First-principles data

orthorhombic RhIrO4 in Cmmm, no. 65, at 12 GPa by GGA-PBEsol => density of electronic states g(E) within roughly 0.2 eV on either side of the Fermi level 0.476 states/eV per atom
cubic NbGe in Fm-3m, no. 225 by optB86b-vdW => density of electronic states g(E) within roughly 0.2 eV on either side of the Fermi level 0.776 states/eV per atom, mean Fermi speed 4.664 10⁵ m/s, arithmetic mean of the Voigt and Reuss shear moduli 53.12 GPa, isotropic Young's modulus in the Voigt–Reuss–Hill (VRH) scheme 142.3 GPa, elastic stiffness coefficient c11 349.5 GPa, elastic stiffness coefficient c12 46.42 GPa
hexagonal YAgGe in P-62m, no. 189, -3% uniaxial strain along [11-20], other dimensions held by GGA-PBEsol (remark: doubtful: the k-mesh, or the interpolation on it, may be too coarse) => density of electronic states g(E) within roughly 0.2 eV on either side of the Fermi level 0.141 states/eV per atom
CuCl2, isolated sheet, +0.5% biaxial strain in its plane by GGA-PBEsol => density of electronic states g(E) within roughly 0.2 eV on either side of the Fermi level 0.989 states/eV per atom, maximum atom-resolved spin moment 0.000 μ_B
monoclinic Ag2PdSn in Pm, no. 6, -2% biaxial strain in the (001) plane by GGA-PBEsol => density of electronic states g(E) within roughly 0.2 eV on either side of the Fermi level 0.379 states/eV per atom
orthorhombic Ta2IrCo5 in Amm2, no. 38 by GGA-PBEsol => density of electronic states g(E) within roughly 0.2 eV on either side of the Fermi level 0.870 states/eV per atom
TiSnSe2Te2, sheet, on the lattice of HfSnSe2Te2 by r2SCAN meta-GGA => density of electronic states g(E) within roughly 0.2 eV on either side of the Fermi level 0.297 states/eV per atom
orthorhombic Sc2GaAl in Cmmm, no. 65, on the lattice of Ti2GaAl by r2SCAN meta-GGA => density of electronic states g(E) within roughly 0.2 eV on either side of the Fermi level 0.712 states/eV per atom, mean Fermi speed 3.550 10⁵ m/s
Hf2Mo2CN3 in P-6m2, +3% uniaxial strain along [11-20], other dimensions held by GGA-PBEsol => density of electronic states g(E) within roughly 0.2 eV on either side of the Fermi level 0.505 states/eV per atom, strain energy 13.32 meV/atom, σ (uniaxial, tension positive) 12.74 GPa
hexagonal MoN in P63mc, no. 186, at 8 GPa by GGA-PBE => density of electronic states g(E) within roughly 0.2 eV on either side of the Fermi level 0.703 states/eV per atom, mean Fermi speed 3.798 10⁵ m/s
cubic YCd in Pm-3m, no. 221, on the lattice of YZn by GGA-PBEsol (remark: doubtful: the average over energy may be far from the value at the Fermi level itself, and can even change the other way) => density of electronic states g(E) within roughly 0.2 eV on either side of the Fermi level 1.302 states/eV per atom
trigonal TiSi2C2Sn in P3m1, no. 156 by rSCAN => density of electronic states g(E) within roughly 0.2 eV on either side of the Fermi level 0.341 states/eV per atom, maximum atom-resolved spin moment 0.262 μ_B
LiNiO2 in P4/mmm, +1.5% biaxial strain in the (110) plane, other dimensions held by GGA-PBEsol => density of electronic states g(E) within roughly 0.2 eV on either side of the Fermi level 0.713 states/eV per atom, mean Fermi speed 3.472 10⁵ m/s, maximum atom-resolved spin moment 0.000 μ_B, strain energy 4.635 meV/atom, average in-plane stress (tensile positive) 6.725 GPa
hexagonal Hf4ZnPbC2 in P-6m2, no. 187 by GGA-PBE => density of electronic states g(E) within roughly 0.2 eV on either side of the Fermi level 0.392 states/eV per atom
ε-Ag3Sn in Pmmn, no. 59 by GGA-PBE => density of electronic states g(E) within roughly 0.2 eV on either side of the Fermi level 0.277 states/eV per atom
PbGeSe4 in Cmmm by GGA-PBEsol => density of electronic states g(E) within roughly 0.2 eV on either side of the Fermi level 0.828 states/eV per atom
B2 HfCo in Pm-3m, no. 221 by MS2 (remark: not the ground state; doubtful) => density of electronic states g(E) within roughly 0.2 eV on either side of the Fermi level 0.474 states/eV per atom, maximum atom-resolved spin moment 1.265 μ_B
cubic VTiO3 in Pm-3m, no. 221, at 4 GPa by SCAN => density of electronic states g(E) within roughly 0.2 eV on either side of the Fermi level 0.621 states/eV per atom, spin polarisation of the electronic states near the Fermi level 99.88 %, maximum atom-resolved spin moment 2.646 μ_B
Re2SSe3, isolated sheet by r2SCAN meta-GGA (remark: doubtful: the cells may differ in a second way, such as a distortion that only some of them made, so their differences needn't come from the stated change) => density of electronic states g(E) within roughly 0.2 eV on either side of the Fermi level 0.263 states/eV per atom, average in-plane Young's modulus of the sheet 108.8 N/m
antiperovskite Cr3GaN by PW91 => density of electronic states g(E) within roughly 0.2 eV on either side of the Fermi level 0.987 states/eV per atom
beta-LiAg in Pm-3m, no. 221, -1% uniaxial strain along [110] by r2SCAN+D4 => density of electronic states g(E) within roughly 0.2 eV on either side of the Fermi level 0.274 states/eV per atom, strain energy 0.132 meV/atom, σ (uniaxial, tension positive) -0.282 GPa
tetragonal AgInO in P4/mmm, no. 123, at 2.5 GPa by GGA-PBE (remark: doubtful) => density of electronic states g(E) within roughly 0.2 eV on either side of the Fermi level 0.159 states/eV per atom
MoReSe3S, sheet, +1.2% uniaxial strain along a shortest lattice vector by GGA-PBEsol => density of electronic states g(E) within roughly 0.2 eV on either side of the Fermi level 0.494 states/eV per atom, strain energy 1.393 meV/atom, uniaxial stress (tension positive) 1.104 N/m
Ge2SiC in P3m1, at 1 GPa by GFN1-xTB (tight binding) => density of electronic states g(E) within roughly 0.2 eV on either side of the Fermi level 0.448 states/eV per atom, mean Fermi speed 5.318 10⁵ m/s
MoP in F-43m by GGA-PBE => density of electronic states g(E) within roughly 0.2 eV on either side of the Fermi level 0.888 states/eV per atom, mean Fermi speed 2.618 10⁵ m/s, spin polarisation of the electronic states near the Fermi level -37.25 %, maximum atom-resolved spin moment 0.919 μ_B, ΔE relative to the WC-type structure 905.1 meV/atom
orthorhombic Pt2GeSi in Pmc21, no. 26, -1% biaxial strain in the (001) plane by GGA-PBE (remark: doubtful: the k-mesh, or the interpolation on it, may be too coarse) => density of electronic states g(E) within roughly 0.2 eV on either side of the Fermi level 0.242 states/eV per atom
tetragonal Ru3PtVSi5 in P4mm, no. 99 by optB86b-vdW => density of electronic states g(E) within roughly 0.2 eV on either side of the Fermi level 0.393 states/eV per atom
orthorhombic IrCo3 in Cmmm, no. 65 by TPSS => density of electronic states g(E) within roughly 0.2 eV on either side of the Fermi level 1.285 states/eV per atom, mean Fermi speed 3.049 10⁵ m/s, spin polarisation of the electronic states near the Fermi level -53.51 %, maximum atom-resolved spin moment 1.875 μ_B
monoclinic CuCo2AlO4 in C2/m, no. 12, -0.75% biaxial strain in the (001) plane by GGA-PBE => density of electronic states g(E) within roughly 0.2 eV on either side of the Fermi level 0.343 states/eV per atom, strain energy 1.198 meV/atom, average in-plane stress (tensile positive) -2.495 GPa
tetragonal Mo2Al in I4/mmm, no. 139, on the lattice of Cr2Al by r2SCAN meta-GGA => density of electronic states g(E) within roughly 0.2 eV on either side of the Fermi level 0.932 states/eV per atom, mean Fermi speed 3.315 10⁵ m/s
orthorhombic YHfC4 in Pmmm, no. 47, -1% biaxial strain in the (001) plane by GGA-PBEsol => density of electronic states g(E) within roughly 0.2 eV on either side of the Fermi level 0.209 states/eV per atom, strain energy 4.216 meV/atom, average in-plane stress (tensile positive) -6.656 GPa
MnFePdNi in Pmmm by r2SCAN meta-GGA => density of electronic states g(E) within roughly 0.2 eV on either side of the Fermi level 0.480 states/eV per atom, mean Fermi speed 4.880 10⁵ m/s, spin polarisation of the electronic states near the Fermi level -48.00 %, maximum atom-resolved spin moment 3.964 μ_B